compound; symmetry; case; method; remark; hole eff. mass (directional harmonic avg.) [m₀]
ZrSn3S8; No. 166; uniaxial strain ∥ [0001]: +1.6%; r2SCAN+D3(BJ)-ATM; doubtful; 0.834